1. Cs2SnSiTe4 (P21/c), temperature: 300: r2SCAN+rVV10 r2SCAN Boltzmann-transport lattice thermal conductivity κ_l along the best-conducting direction at 300 K 0.23 W/(m·K), direction-averaged phonon thermal conductivity of the isotopically pure crystal at 300 K from the Boltzmann transport equation with r2SCAN 0.22 W/(m·K), four-phonon scattering fraction for heat-carrying modes at 300 K from the Boltzmann transport equation with r2SCAN 15.1 %, phonon mean free path at 50% cumulative lattice thermal conductivity at 300 K (BTE, r2SCAN) 6.7 nm, BTE-calculated LTC along the a axis at 300 K using r2SCAN 0.21 W/(m·K), component of the lattice thermal conductivity tensor along b at 300 K (DFT-r2SCAN, BTE) 0.22 W/(m·K)
2. zinc silicate-III: DFT (r2SCAN) r2SCAN Boltzmann-transport lattice thermal conductivity κ_l along the best-conducting direction at 300 K 12.71 W/(m·K), lattice thermal conductivity enhancement on isotopic purification at 300 K (r2SCAN) 2.9 %
3. Li3Nb3MoRu4Ge4 (Cm), temperature: 300: DFT (r2SCAN) r2SCAN Boltzmann-transport lattice thermal conductivity κ_l along the best-conducting direction at 300 K 18.81 W/(m·K), direction-averaged phonon thermal conductivity of the isotopically pure crystal at 300 K from the Boltzmann transport equation with r2SCAN 19.49 W/(m·K), four-phonon scattering fraction for heat-carrying modes at 300 K from the Boltzmann transport equation with r2SCAN 3.8 %, phonon mean free path at 50% cumulative lattice thermal conductivity at 300 K (BTE, r2SCAN) 55.0 nm, BTE-calculated LTC along the a axis at 300 K using r2SCAN 17.52 W/(m·K), component of the lattice thermal conductivity tensor along b at 300 K (DFT-r2SCAN, BTE) 18.81 W/(m·K)
4. aluminum antimonide (AlSb) (F-43m), temperature: 300: r2SCAN+rVV10 r2SCAN Boltzmann-transport lattice thermal conductivity κ_l along the best-conducting direction at 300 K 56.38 W/(m·K), direction-averaged phonon thermal conductivity of the isotopically pure crystal at 300 K from the Boltzmann transport equation with r2SCAN 58.78 W/(m·K), Γ_4ph/Γ_total of heat-carrying phonons (r2SCAN+vdW, 300 K) 21 %, phonon mean free path at 50% cumulative lattice thermal conductivity at 300 K (BTE, r2SCAN) 325.0 nm, BTE-calculated LTC along the a axis at 300 K using r2SCAN 56.38 W/(m·K), component of the lattice thermal conductivity tensor along b at 300 K (DFT-r2SCAN, BTE) 56.38 W/(m·K); vs observed: thermal conductivity 57 W/(m K) (zincblende, 298 K)
5. theta-aluminum oxide, temperature: 300: DFT (r2SCAN) r2SCAN Boltzmann-transport lattice thermal conductivity κ_l along the best-conducting direction at 300 K 49.72 W/(m·K), direction-averaged phonon thermal conductivity of the isotopically pure crystal at 300 K from the Boltzmann transport equation with r2SCAN 37.99 W/(m·K), four-phonon scattering fraction for heat-carrying modes at 300 K from the Boltzmann transport equation with r2SCAN 3.2 %, phonon mean free path at 50% cumulative lattice thermal conductivity at 300 K (BTE, r2SCAN) 51.9 nm, BTE-calculated LTC along the a axis at 300 K using r2SCAN 28.30 W/(m·K), component of the lattice thermal conductivity tensor along b at 300 K (DFT-r2SCAN, BTE) 49.72 W/(m·K); vs observed: Al2O3 (corundum, R-3c): thermal conductivity 0.3 W/(cm K) (in the basal plane, 298 K)
6. CuGa3P2Se2 (P-4m2): DFT (r2SCAN) r2SCAN Boltzmann-transport lattice thermal conductivity κ_l along the best-conducting direction at 300 K 12.40 W/(m·K)
7. Cs2SnGe (I-4c2), temperature: 300: DFT (r2SCAN) r2SCAN Boltzmann-transport lattice thermal conductivity κ_l along the best-conducting direction at 300 K 0.21 W/(m·K), direction-averaged phonon thermal conductivity of the isotopically pure crystal at 300 K from the Boltzmann transport equation with r2SCAN 0.19 W/(m·K), four-phonon scattering fraction for heat-carrying modes at 300 K from the Boltzmann transport equation with r2SCAN 15.0 %, phonon mean free path at 50% cumulative lattice thermal conductivity at 300 K (BTE, r2SCAN) 10.4 nm, BTE-calculated LTC along the a axis at 300 K using r2SCAN 0.21 W/(m·K), component of the lattice thermal conductivity tensor along b at 300 K (DFT-r2SCAN, BTE) 0.21 W/(m·K)
8. LaGa(BO3)2 (R-3), temperature: 300: DFT (r2SCAN) r2SCAN Boltzmann-transport lattice thermal conductivity κ_l along the best-conducting direction at 300 K 4.56 W/(m·K), direction-averaged phonon thermal conductivity of the isotopically pure crystal at 300 K from the Boltzmann transport equation with r2SCAN 4.20 W/(m·K), four-phonon scattering fraction for heat-carrying modes at 300 K from the Boltzmann transport equation with r2SCAN 10.4 %, phonon mean free path at 50% cumulative lattice thermal conductivity at 300 K (BTE, r2SCAN) 14.0 nm, BTE-calculated LTC along the a axis at 300 K using r2SCAN 4.56 W/(m·K), component of the lattice thermal conductivity tensor along b at 300 K (DFT-r2SCAN, BTE) 4.56 W/(m·K)
9. Sn13Te10S3 (R3), temperature: 300: r2SCAN+rVV10 r2SCAN Boltzmann-transport lattice thermal conductivity κ_l along the best-conducting direction at 300 K 0.77 W/(m·K), direction-averaged phonon thermal conductivity of the isotopically pure crystal at 300 K from the Boltzmann transport equation with r2SCAN 0.71 W/(m·K), four-phonon scattering fraction for heat-carrying modes at 300 K from the Boltzmann transport equation with r2SCAN 17.8 %, phonon mean free path at 50% cumulative lattice thermal conductivity at 300 K (BTE, r2SCAN) 11.9 nm, BTE-calculated LTC along the a axis at 300 K using r2SCAN 0.77 W/(m·K), component of the lattice thermal conductivity tensor along b at 300 K (DFT-r2SCAN, BTE) 0.77 W/(m·K)
10. sulvanite-type copper vanadium telluride, temperature: 300: DFT (r2SCAN) r2SCAN Boltzmann-transport lattice thermal conductivity κ_l along the best-conducting direction at 300 K 6.44 W/(m·K), direction-averaged phonon thermal conductivity of the isotopically pure crystal at 300 K from the Boltzmann transport equation with r2SCAN 6.59 W/(m·K), four-phonon scattering fraction for heat-carrying modes at 300 K from the Boltzmann transport equation with r2SCAN 12.1 %, phonon mean free path at 50% cumulative lattice thermal conductivity at 300 K (BTE, r2SCAN) 100.6 nm, BTE-calculated LTC along the a axis at 300 K using r2SCAN 6.44 W/(m·K), component of the lattice thermal conductivity tensor along b at 300 K (DFT-r2SCAN, BTE) 6.44 W/(m·K)
11. Sc2TeSe2 (Immm): r2SCAN+rVV10 r2SCAN Boltzmann-transport lattice thermal conductivity κ_l along the best-conducting direction at 300 K 7.60 W/(m·K)
12. WBSe3 (P-3m1): r2SCAN+rVV10 r2SCAN Boltzmann-transport lattice thermal conductivity κ_l along the best-conducting direction at 300 K 74.38 W/(m·K)
13. In5Ga2N7 (P31), temperature: 300: DFT (r2SCAN) r2SCAN Boltzmann-transport lattice thermal conductivity κ_l along the best-conducting direction at 300 K 39.11 W/(m·K), direction-averaged phonon thermal conductivity of the isotopically pure crystal at 300 K from the Boltzmann transport equation with r2SCAN 39.02 W/(m·K), four-phonon scattering fraction for heat-carrying modes at 300 K from the Boltzmann transport equation with r2SCAN 3.7 %, phonon mean free path at 50% cumulative lattice thermal conductivity at 300 K (BTE, r2SCAN) 392.6 nm, BTE-calculated LTC along the a axis at 300 K using r2SCAN 38.41 W/(m·K), component of the lattice thermal conductivity tensor along b at 300 K (DFT-r2SCAN, BTE) 38.41 W/(m·K)
14. ZnAlAsS (R3m), temperature: 300, grain: 20: DFT (r2SCAN) r2SCAN Boltzmann-transport lattice thermal conductivity κ_l along the best-conducting direction at 300 K 17.30 W/(m·K), direction-averaged phonon thermal conductivity of the isotopically pure crystal at 300 K from the Boltzmann transport equation with r2SCAN 17.84 W/(m·K), four-phonon scattering fraction for heat-carrying modes at 300 K from the Boltzmann transport equation with r2SCAN 11.4 %, phonon mean free path at 50% cumulative lattice thermal conductivity at 300 K (BTE, r2SCAN) 177.3 nm, BTE-calculated LTC along the a axis at 300 K using r2SCAN 17.30 W/(m·K), component of the lattice thermal conductivity tensor along b at 300 K (DFT-r2SCAN, BTE) 17.30 W/(m·K)
15. YFe3IrAs12 (R-3), temperature: 300: DFT (r2SCAN) r2SCAN Boltzmann-transport lattice thermal conductivity κ_l along the best-conducting direction at 300 K 1.65 W/(m·K), direction-averaged phonon thermal conductivity of the isotopically pure crystal at 300 K from the Boltzmann transport equation with r2SCAN 1.52 W/(m·K), four-phonon scattering fraction for heat-carrying modes at 300 K from the Boltzmann transport equation with r2SCAN 21.0 %, phonon mean free path at 50% cumulative lattice thermal conductivity at 300 K (BTE, r2SCAN) 3.3 nm, BTE-calculated LTC along the a axis at 300 K using r2SCAN 1.45 W/(m·K), component of the lattice thermal conductivity tensor along b at 300 K (DFT-r2SCAN, BTE) 1.45 W/(m·K)
16. Ba2CrOsO6 (Fm-3m), temperature: 300: DFT (r2SCAN) (remark: without scattering by spins) r2SCAN Boltzmann-transport lattice thermal conductivity κ_l along the best-conducting direction at 300 K 10.24 W/(m·K), direction-averaged phonon thermal conductivity of the isotopically pure crystal at 300 K from the Boltzmann transport equation with r2SCAN 10.32 W/(m·K), BTE-calculated LTC along the a axis at 300 K using r2SCAN 10.24 W/(m·K), component of the lattice thermal conductivity tensor along b at 300 K (DFT-r2SCAN, BTE) 10.24 W/(m·K), lattice contribution to the c-axis thermal conductivity at 300 K from Boltzmann transport theory at the r2SCAN level 10.24 W/(m·K)
17. NaInSb2 (P-421m), temperature: 300: r2SCAN+rVV10 r2SCAN Boltzmann-transport lattice thermal conductivity κ_l along the best-conducting direction at 300 K 1.67 W/(m·K), direction-averaged phonon thermal conductivity of the isotopically pure crystal at 300 K from the Boltzmann transport equation with r2SCAN 1.30 W/(m·K), four-phonon scattering fraction for heat-carrying modes at 300 K from the Boltzmann transport equation with r2SCAN 11.6 %, phonon mean free path at 50% cumulative lattice thermal conductivity at 300 K (BTE, r2SCAN) 28.2 nm, BTE-calculated LTC along the a axis at 300 K using r2SCAN 1.67 W/(m·K), component of the lattice thermal conductivity tensor along b at 300 K (DFT-r2SCAN, BTE) 1.67 W/(m·K)
18. ZnBeS2 (R3m), temperature: 300: r2SCAN+rVV10 r2SCAN Boltzmann-transport lattice thermal conductivity κ_l along the best-conducting direction at 300 K 30.28 W/(m·K), direction-averaged phonon thermal conductivity of the isotopically pure crystal at 300 K from the Boltzmann transport equation with r2SCAN 30.47 W/(m·K), four-phonon scattering fraction for heat-carrying modes at 300 K from the Boltzmann transport equation with r2SCAN 7.6 %, phonon mean free path at 50% cumulative lattice thermal conductivity at 300 K (BTE, r2SCAN) 128.0 nm, BTE-calculated LTC along the a axis at 300 K using r2SCAN 30.28 W/(m·K), component of the lattice thermal conductivity tensor along b at 300 K (DFT-r2SCAN, BTE) 30.28 W/(m·K)
19. B2O3 (Cc), temperature: 300: DFT (r2SCAN) r2SCAN Boltzmann-transport lattice thermal conductivity κ_l along the best-conducting direction at 300 K 109.78 W/(m·K), direction-averaged phonon thermal conductivity of the isotopically pure crystal at 300 K from the Boltzmann transport equation with r2SCAN 94.07 W/(m·K), four-phonon scattering fraction for heat-carrying modes at 300 K from the Boltzmann transport equation with r2SCAN 1.1 %, phonon mean free path at 50% cumulative lattice thermal conductivity at 300 K (BTE, r2SCAN) 130.3 nm, BTE-calculated LTC along the a axis at 300 K using r2SCAN 95.88 W/(m·K), component of the lattice thermal conductivity tensor along b at 300 K (DFT-r2SCAN, BTE) 87.99 W/(m·K); vs observed: B2O3 (amorphous): thermal conductivity 0.58 W/(m K) (300 K)
20. Cs2ZnPb (Cmcm), temperature: 300: DFT (r2SCAN) r2SCAN Boltzmann-transport lattice thermal conductivity κ_l along the best-conducting direction at 300 K 0.39 W/(m·K), direction-averaged phonon thermal conductivity of the isotopically pure crystal at 300 K from the Boltzmann transport equation with r2SCAN 0.36 W/(m·K), four-phonon scattering fraction for heat-carrying modes at 300 K from the Boltzmann transport equation with r2SCAN 17.0 %, phonon mean free path at 50% cumulative lattice thermal conductivity at 300 K (BTE, r2SCAN) 6.5 nm, BTE-calculated LTC along the a axis at 300 K using r2SCAN 0.37 W/(m·K), component of the lattice thermal conductivity tensor along b at 300 K (DFT-r2SCAN, BTE) 0.31 W/(m·K)
21. HfSnO4 (Cmmm), temperature: 300, grain: 20: DFT (r2SCAN) r2SCAN Boltzmann-transport lattice thermal conductivity κ_l along the best-conducting direction at 300 K 46.50 W/(m·K), direction-averaged phonon thermal conductivity of the isotopically pure crystal at 300 K from the Boltzmann transport equation with r2SCAN 33.53 W/(m·K), four-phonon scattering fraction for heat-carrying modes at 300 K from the Boltzmann transport equation with r2SCAN 3.7 %, phonon mean free path at 50% cumulative lattice thermal conductivity at 300 K (BTE, r2SCAN) 75.2 nm, BTE-calculated LTC along the a axis at 300 K using r2SCAN 25.31 W/(m·K), component of the lattice thermal conductivity tensor along b at 300 K (DFT-r2SCAN, BTE) 26.92 W/(m·K)
22. ilmenite-type CuVO3 (R-3): DFT (r2SCAN) r2SCAN Boltzmann-transport lattice thermal conductivity κ_l along the best-conducting direction at 300 K 4.63 W/(m·K)
23. Hg3Zn4Se7 (P63), temperature: 300: DFT (r2SCAN) r2SCAN Boltzmann-transport lattice thermal conductivity κ_l along the best-conducting direction at 300 K 1.02 W/(m·K), direction-averaged phonon thermal conductivity of the isotopically pure crystal at 300 K from the Boltzmann transport equation with r2SCAN 0.81 W/(m·K), four-phonon scattering fraction for heat-carrying modes at 300 K from the Boltzmann transport equation with r2SCAN 27.9 %, phonon mean free path at 50% cumulative lattice thermal conductivity at 300 K (BTE, r2SCAN) 42.6 nm, BTE-calculated LTC along the a axis at 300 K using r2SCAN 0.69 W/(m·K), component of the lattice thermal conductivity tensor along b at 300 K (DFT-r2SCAN, BTE) 0.69 W/(m·K)
24. Zr2CoCuSn2 (P-4m2), temperature: 300: DFT (r2SCAN) r2SCAN Boltzmann-transport lattice thermal conductivity κ_l along the best-conducting direction at 300 K 13.70 W/(m·K), direction-averaged phonon thermal conductivity of the isotopically pure crystal at 300 K from the Boltzmann transport equation with r2SCAN 13.60 W/(m·K), four-phonon scattering fraction for heat-carrying modes at 300 K from the Boltzmann transport equation with r2SCAN 3.7 %, phonon mean free path at 50% cumulative lattice thermal conductivity at 300 K (BTE, r2SCAN) 42.6 nm, BTE-calculated LTC along the a axis at 300 K using r2SCAN 13.70 W/(m·K), component of the lattice thermal conductivity tensor along b at 300 K (DFT-r2SCAN, BTE) 13.70 W/(m·K)